| Formula | Space group | System | Functional | Remark | Result | experimental value |
|---|---|---|---|---|---|---|
| ordered Hf0.25Zr0.75O2 | I-42m | - | DFT-r2SCAN | - | effective mass of electrons 0.87 m0 | - |
| CaZn2Sb2 | P-3m1 | - | DFT (LDA) | - | density of states N(E) averaged over approximately EF ± 0.2 eV 0.051 states/eV per atom | - |
| ordered Hf0.25Ti0.75Si | Pm | uniaxial strain ∥ [001]: -2.4% | DFT-r2SCAN | - | density of states N(E) averaged over approximately EF ± 0.2 eV 0.254 states/eV per atom | - |
| wurtzite GaSb | P6_3mc | - | PET-OMat-S (machine-learned potential) | - | mean atomic volume 30.0 Å³ per atom | - |
| RuCo2NiSi8 | Cm | uniaxial strain ∥ [001]: +1% | DFT-PBEsol | - | lattice constant a 12.71 Å; b-axis lattice constant 3.773 Å; c-axis lattice parameter 6.728 Å; density ρ 5.239 g/cm³; mean nearest-neighbor separation 2.316 Å; smallest first-neighbour distance of ruthenium 2.402 Å | - |
| tausonite (SrTiO3) | - | uniaxial strain ∥ [110]: +1.6% | DFT-PBE | - | computed electronic band gap 1.78 eV | unstrained SrTiO3 (cubic perovskite, Pm-3m): band gap 3.2 eV |
| ordered GaSe0.75S0.25 | P3m1 | under biaxial strain of -2% in the (0001) plane | HSE06@PBE | - | computed direct band gap 2.156 eV | - |
| In2GeS | R3m | - | DFT (LDA) | - | mean atomic volume 27.0 Å³ per atom | - |
| Sc2GeSiO7 | C2/m | C2/m ordered phase, 100% dissimilar pairs | rigid-ion Morse (force field) | - | B0 165 GPa | - |
| Au2BiGaO4 | P-3m1 | lattice parameters set to Ag2BiGaO4 values | DFT-PBEsol | - | computed electronic band gap 0.21 eV | - |
| ordered In0.5Ga0.5Sb | P3m1 | - | PET-OMat-S (machine-learned potential) | - | ΔEf -0.10 eV atom⁻¹ | - |
| NiPdSi2 | P2_1 | under biaxial strain of +4.5% in the (100) plane | DFT-r2SCAN | doubtful | energy difference ΔE with respect to the unstrained lattice 10.98 meV atom⁻¹; ⟨σ∥⟩ (tension positive) 0.834 GPa | - |
| B2NAs | R3m | lattice parameters set to B2NP values | RPBE | - | density of states N(E) averaged over approximately EF ± 0.2 eV 0.076 states/eV per atom | - |
| Ca2CuO2Cl2 | I4/mmm | shear strain of +3.6% between the [110] and [001] directions | DFT-PBEsol | - | mean nearest-neighbor separation 2.302 Å; smallest first-neighbour distance of calcium 2.452 Å; d_max from Ca to its first coordination shell 2.487 Å | - |
| ordered CdSe0.5Te0.5 | F-43m | - | HSE06@PBE | - | computed electronic band gap 0.94 eV | - |
| LiMg2 | P63/mmc | - | DFT (LDA) | - | mean atomic volume 20.4 Å³ per atom | - |
| In3Sb3Se4Te5 | Cm | - | PBE+D3(BJ) | - | density ρ 6.439 g/cm³; mean nearest-neighbor separation 2.853 Å; lattice constant a 19.47 Å; b-axis lattice constant 4.138 Å; c-axis lattice parameter 13.53 Å; conventional unit-cell parameter β 128.1 degrees | - |
| Hf6V8Fe8Si7 | Fm-3m | - | DFT-PBE | - | lattice constant a 11.81 Å | - |
| Pt3Se4Te2 | - | two-dimensional (2D) nanosheet, in-plane εxx = εyy = +2% | DFT-PBE | - | workfunction 4.78 eV | - |
| ordered MgGe0.5Si0.5O3 | R3 | - | HSE06@PBE | - | computed electronic band gap 6.54 eV | - |
| W2AlN | P63/mmc | - | PBEsol+SOC | doubtful: it includes the strain energy of another functional's geometry | ΔEf -0.10 eV atom⁻¹ | - |
| Hf2TiN3 | Immm | under biaxial strain of +0.8% in the (001) plane | DFT-PBE | - | d_max from Hf to its first coordination shell 2.255 Å; lattice strain Δd/d0 of the (001) planes -0.547 % | - |
| ordered CdS0.5Se0.5 | P-6m2 | under biaxial strain of +2.4% in the (0001) plane | PBEsol+D3(BJ) | - | mean atomic volume 21.3 Å³ per atom | - |
| ordered In0.375Al0.625P | Cm | - | DFT-PBEsol | - | computed direct band gap 1.503 eV | - |